Computed values

Task: estimate the PBEsol result for Fe₃GeS₄O (#187) (+2.4% (0001) biaxial strain).
Answer: net spin moment 1.27 μB per atom

Task: estimate the PBE result for NaCl-type InTe (+0.5% (001) biaxial strain).
Answer: lowest q = 0 optical phonon frequency ν_opt (minus sign if imaginary) 71.52 cm^-1

Q: What does LAK give for PbH₂ (#62)?
A: The computed VBM–CBM gap is 1.47 eV.

Task: estimate the PBE0 result for Ge₃Si (#156).
Answer: computed VBM–CBM gap 1.58 eV

Task: estimate the PBE+D3(BJ) result for Hf₄SSe₆Te (#6) (+1.2% (001) biaxial strain).
Answer: computed VBM–CBM gap 0.00 eV

Task: estimate the EAM (force field) result for Ti₄Co₅Ni (#123) (+1.6% axial strain in the [100] direction).
Answer: mean atomic volume 13.5 Å3/atom

Q: What does PBE give for TiO₂ (#137) (cell parameters taken from HfO₂) (remark: without LO-TO splitting)?
A: The maximum zone-center phonon frequency (no LO-TO splitting) is 563 cm^-1.
In experiments on unstrained TiO2 (rutile, P42/mnm), the highest zone-centre phonon is 826 cm⁻¹ (Raman-active B2g mode).

Task: estimate the PBE+D3(BJ) result for WMoS₃Te (#156) (+1.5% (0001) biaxial strain).
Answer: lowest q = 0 optical phonon frequency ν_opt (minus sign if imaginary) 33.41 cm^-1

Task: estimate the PBE result for PbMnO₂ (#166).
Answer: maximum spin magnetic moment on a single atom 3.683 Bohr magnetons

Q: What does PBE give for VW2MoS8 (P3m1) (at 1 GPa)?
A: The computed VBM–CBM gap is 0.00 eV.

Task: estimate the PBEsol result for hexagonal BaVSe₃ (+1% (0001) biaxial strain) (remark: doubtful: the k-mesh, or the interpolation on it, may be too coarse).
Answer: maximum spin magnetic moment on a single atom 1.024 Bohr magnetons

Task: estimate the PBE result for TmV₄Al₈ (#139) (remark: 4f levels left out).
Answer: computed gap between occupied and unoccupied bands at the sampled k-points (may overestimate the band gap, reported as 0 below 0.1 eV) 0.00 eV